boron-doped amorphous silica (4 B per 15 Si, Si30B8O72 supercell), reaction Si-O + H2 → Si-H + H-O of one molecule with one Si-O bond, at one 1.62 Å bond picked for a low transition state, with the attacked Si bonded to 4 O, and the leaving O to 1 B and 1 Si at an angle of 136° to the bond
functional: r2SCAN on r2SCAN+rVV10 geometries
remark: barely checked against measurements; the glass is a bond-switching model; probably about 0.2 eV too low, to judge by coupled cluster on molecules
barrier height ΔE‡ relative to the infinitely separated molecule and glass: 2.37 eV
reaction barrier measured from the molecule's most stable state beside the bond: 2.40 eV

Cl-terminated Si(100)-(2×1), one Cl per dimer atom, etch step (*O)2(*SiCl)SiCl + Cl(g) → (*O)2SiCl2 + *SiCl• (Cl• breaking the Si-Si dimer bond; O inserted in two of its back bonds), 1.18 nm² cell
functional: RPBE//r2SCAN+rVV10
remark: r2SCAN+rVV10 missed its lab check on barriers; a lower path may exist; semilocal DFT tends to lower or remove radicals' barriers; without the halogen atom's spin-orbit coupling
relative energy of the transition state, with the separated reactants as zero: 0.47 eV

amorphous MgSiO3, reaction Si-O + HBr → Si-Br + H-O of one molecule with one Si-O bond, at one 1.64 Å bond picked for a low transition state, with the attacked Si bonded to 4 O, and the leaving O to 2 Si and 1 Mg at angles of 124° and 130° to the bond
functional: r2SCAN+rVV10
remark: barely checked against measurements; a learned potential made the glass; other bonds change too; probably about 0.2 eV too low, to judge by coupled cluster on molecules; the search is unsure in glasses with a metal
barrier height ΔE‡ relative to the infinitely separated molecule and glass: 1.89 eV

amorphous porous organosilicate (SiCOH) with a 2:3 molar ratio of methyl groups to silicon (Si27C18O45H54 structural model), reaction Si-O + H2S → Si-SH + H-O of one molecule with one Si-O bond, mean over 3 typical bonds
functional: r2SCAN on r2SCAN+rVV10 geometries
remark: barely checked against measurements; the glass is a bond-switching model; probably about 0.2 eV too low, to judge by coupled cluster on molecules
barrier height ΔE‡ relative to the infinitely separated molecule and glass: 2.06 eV
reaction barrier measured from the molecule's most stable state beside the bond: 2.24 eV

amorphous GeSe2 network, reaction Se-Se + H2 → Se-H + H-Se of one molecule with one Se-Se bond, lowest found in a search over such bonds
functional: rev-vdW-DF2 on r2SCAN+rVV10 geometries
remark: barely checked against measurements; a learned potential made the glass; probably about 0.2 eV too low, to judge by coupled cluster on molecules; a higher saddle may lie on the way
barrier height ΔE‡ relative to the infinitely separated molecule and glass: 0.85 eV

α-cristobalite SiO2(101) surface with a single-silanol density of 4.9 nm⁻², reaction O-H* + Co(acac)2 → O-Co(acac)* + Hacac (first ligand exchange), 1.63 nm² cell
functional: ωB97M-V//r2SCAN+rVV10
remark: r2SCAN+rVV10 missed its lab check on barriers; a structure isn't fully relaxed
ΔE‡ measured from the infinitely separated reactants: -0.99 eV

P-doped silica glass (PSG, atomic P/Si = 1/8, Si32P4O74 supercell), reaction Si-O + H2S → Si-SH + H-O of one molecule with one Si-O bond, mean over 3 typical bonds
functional: PBE0-D3(BJ) on r2SCAN+rVV10 geometries
remark: barely checked against measurements; the glass is a bond-switching model; probably about 0.2 eV too low, to judge by coupled cluster on molecules
barrier height ΔE‡ relative to the infinitely separated molecule and glass: 2.33 eV
reaction barrier measured from the molecule's most stable state beside the bond: 2.02 eV

amorphous Si2N2O network, reaction Si-N + H2S → Si-SH + H-N of one molecule with one Si-N bond, lowest found in a search over such bonds
functional: r2SCAN+rVV10
remark: barely checked against measurements; a learned potential made the glass; probably about 0.2 eV too low, to judge by coupled cluster on molecules; the attacked bond doesn't fully break
barrier height ΔE‡ relative to the infinitely separated molecule and glass: 1.17 eV

amorphous LaAlO3 network, reaction La-O + H2 → La-H + H-O of one molecule with one La-O bond, at one 2.22 Å bond picked for a low product, with the attacked La bonded to 6 O, and the leaving O to 3 La at angles of 118° and 127° to the bond
functional: rev-vdW-DF2 on r2SCAN+rVV10 geometries
remark: barely checked against measurements; a learned potential made the glass; probably about 0.2 eV too low, to judge by coupled cluster on molecules; the search is unsure in glasses with a metal; the attacked bond doesn't fully break
barrier height ΔE‡ relative to the infinitely separated molecule and glass: 0.63 eV
reaction barrier measured from the molecule's most stable state beside the bond: 0.51 eV

amorphous HfSiO4, reaction Hf-O + CH3OH → Hf-OCH3 + H-O of one molecule with one Hf-O bond, at one 2.19 Å bond picked as typical, with the attacked Hf bonded to 7 O, and the leaving O to 1 Si and 2 Hf at angles of 87° and 136° to the bond
functional: r2SCAN on r2SCAN+rVV10 geometries
remark: barely checked against measurements; a learned potential made the glass; other bonds change too; probably about 0.2 eV too low, to judge by coupled cluster on molecules; the search is unsure in glasses with a metal; the attacked bond doesn't fully break
barrier height ΔE‡ relative to the infinitely separated molecule and glass: 2.33 eV

amorphous SiCN:H with a hydrogen content of 21 at.% (simulation cell Si46N32C26H28), reaction Si-C + H2 → Si-H + H-C of one molecule with one Si-C bond, mean over 3 typical bonds
functional: r2SCAN on r2SCAN+rVV10 geometries
remark: barely checked against measurements; the glass is a bond-switching model; this glass's gap and easiest reactions may be those of defects; probably about 0.2 eV too low, to judge by coupled cluster on molecules
barrier height ΔE‡ relative to the infinitely separated molecule and glass: 2.81 eV
reaction barrier measured from the molecule's most stable state beside the bond: 2.65 eV

3C-SiC(001)-2x1, H-covered except at the site, reaction SiH2(g) + CH3* → CH2(SiH3)* (insertion in a surface bond) at a surface Si atom, a neighbouring Si bears H, 1.52 nm² cell
functional: r2SCAN+rVV10
remark: not checked against measurements; a structure isn't fully relaxed
ΔE‡ measured from the infinitely separated reactants: 0.18 eV